Computed values

elementary step SiFN(CH3)2* + * → N(CH3)2* + SiF* on Si-terminated TiSi2(111) in the C54 phase
functional: harmonic transition-state theory on r2SCAN+rVV10//rev-vdW-DF2
remark: the same calculation in rev-vdW-DF2 missed its lab check on barriers
log10 of the forward rate constant in s⁻¹ at 200 °C: 6.7
log10 of the forward rate constant in s⁻¹ at 300 °C: 7.7
log10 of the forward rate constant in s⁻¹ at 400 °C: 8.5

perovskite phase of SrTiO3, I4cm film, (001) orientation, epitaxially clamped to CaRuO3
functional: PBEsol
remark: not checked against measurements
energy of the strained cell relative to the stress-free cell: 38.3 meV per formula unit
average in-plane stress (tensile positive): -5.6 GPa
biaxial strain (positive = tensile): -2.17 %